Calculated properties

DFT-LDA run on monoclinic RbAuO2 (C2/m, No. 12) (remark: doubtful: it includes the strain energy of another functional's geometry) finished: enthalpy of formation = -1.0 eV/atom
r2SCAN+rVV10 run on orthorhombic RuPdSi2 (Pmc21, No. 26) finished: cell volume per atom = 14 Å3/atom
HISS run on Mg2PtSn (P63/mmc) finished: computed band gap Eg = 0.0 eV
optB86b-vdW run on rhombohedral ordered Sn0.125Ge0.25Si0.625 (R3m, No. 160) (remark: doubtful: the gap is so narrow that the bands may be crossed or inverted) finished: computed band gap Eg = 0.1 eV
HSE run on tetragonal ordered In2CS0.5Se0.5 (I-4, No. 82) finished: enthalpy of formation = 0.1 eV/atom
HSE run on orthorhombic ordered In0.75Al0.25Sb0.25As0.75 (Pmm2, No. 25), in the In3AlSbP3 lattice finished: computed Eg^dir = 1.126 eV
GGA-PBEsol run on monoclinic Fe2CoNi5 (P2/m, No. 10) finished: magnetic moment = 1.3 μB per atom
GGA-PBEsol run on RbSnAlF6 (P1) finished: θD^el = 232.5 K
rVV10 run on tetragonal ordered In0.5Al0.25Ga0.25S (I-42m, No. 121) finished: computed band gap Eg = 0.1 eV
GGA-PBEsol run on LaPt5P (P4/mmm) finished: computed band gap Eg = 0.0 eV
r2SCAN+SOC run on tetragonal BaMg2AgZn (I4mm, No. 107) finished: mean density of states in a window of roughly ±0.2 eV centred on EF = 0.684 states/eV per atom
vdW-DF-C09 run on LaCuAs (P-6m2) finished: cell volume per atom = 21 Å3/atom
HSE run on trigonal Cd3HgZn2Te6 (P3m1, No. 156), under 1.5 GPa finished: computed band gap Eg = 1.2 eV
mBEEF run on AgCd2AlO4 (I-42m) finished: cell volume per atom = 15 Å3/atom
HSE12 run on triclinic MgBiSbF12 (P1, No. 1) finished: computed band gap Eg = 5.6 eV
vdW-DF2 run on tetragonal ordered ZnSe0.5Te0.5 (P4/mmm, No. 123) finished: B0 = 51 GPa
DFT-LDA run on cubic Mo3Ni (Pm-3n, No. 223) finished: cell volume per atom = 14 Å3/atom
PET-OMat-S (machine-learned potential) run on NbAs2 (C2/m), +1.5% biaxial strain in the (100) plane finished: lowest optical phonon frequency at Γ (imaginary shown as negative) = 125.9 cm^-1
LAK run on Ba2Sb (I4/mmm), -1.5% uniaxial strain along [110], other dimensions held finished: computed band gap Eg = 0.0 eV
SCAN run on hexagonal TaWPt6 (P-6m2, No. 187) finished: mean density of states in a window of roughly ±0.2 eV centred on EF = 0.373 states/eV per atom
DFT-LDA run on monoclinic Cs2AuCuSe2 (C2/m, No. 12) finished: enthalpy of formation = -0.7 eV/atom
GGA-PBEsol run on ZnAsP (Cm) finished: enthalpy of formation = 0.2 eV/atom
mBJ run on high-pressure clinoenstatite (MgSiO3), -1.5% biaxial strain parallel to (001) finished: computed band gap Eg = 6.9 eV [experiment: unstrained MgSiO3 (enstatite, Pbca): band gap 8.8 eV (300 K, normal-incidence specular reflectance)]
r²SCAN run on rhombohedral Ba3NiO4 (R-3c, No. 167), [11-20] axis strained uniaxially by -2.4% finished: magnetic moment = 0.2 μB per atom
r2SCAN+D3(BJ) run on trigonal ordered Ba0.5Sr0.5CaOTe (P3m1, No. 156) finished: enthalpy of formation = -2.3 eV/atom
vdW-DF2 run on monoclinic Ag2CdGeSe3Te (Cm, No. 8), +1.6% biaxial strain parallel to (010) finished: cell volume per atom = 32 Å3/atom
r2SCAN+SOC run on ZrNi5 (Cmmm), +1.6% uniaxial strain along [010] finished: cell volume per atom = 12 Å3/atom
HSE run on Nb4SiC2P (P-6m2) (remark: doubtful: it includes the strain energy of another functional's geometry) finished: enthalpy of formation = -0.8 eV/atom
MACE-MPA-0 (machine-learned potential) run on tetragonal V8Ir (I4/mmm, No. 139) finished: modulus of rigidity (Hill average) = 66.04 GPa, Young's modulus (Voigt–Reuss–Hill average) = 179.5 GPa, elastic stiffness c11 = 330.7 GPa, elastic stiffness c12 = 155.0 GPa, elastic stiffness c13 = 159.1 GPa, elastic stiffness c33 = 305.0 GPa
SevenNet-0 (machine-learned potential) run on orthorhombic IrNiGeSi (Pmc21, No. 26) (remark: doubtful: it relaxed to a cell whose proportions differ from the given one's by over 8%; without LO-TO splitting) finished: highest Γ-point phonon frequency = 356 cm^-1
HSE03 run on trigonal ordered Cd0.5Mg0.5Se0.25Te0.75 (P3m1, No. 156) finished: computed Eg^dir = 1.864 eV
PBEsol+U run on tetragonal InVO4 (I41/a, No. 88), in the ScVO4 lattice finished: computed band gap Eg = 1.9 eV